DFT results

At the vdW-DF-cx level, a two-dimensional structure of Ga1 Ni5 Se2 in I4/mmm, No. 139 (2 ML) shows a work function of 4.66 eV.
According to DFT (r2SCAN), Zn substituting for Ga (4-fold site) in Y2PdGa2 in C2/m (8.33% Zn) has a DOS near EF (about ±0.4 eV) of 0.648 states/eV per atom.
According to DFT (r2SCAN), the (112̄0) surface of N3 Sc1 Y2 in P3̄m1, No. 164 (8.4 Å thick) has an EA of 2.38 eV.
At the DFT (r2SCAN) level, Mg2Ir3Sb in P-3m1 (remark: doubtful: the average over energy may be far from the value at the Fermi level itself, and can even change the other way) shows a DOS near EF (about ±0.2 eV) of 0.454 states/eV per atom.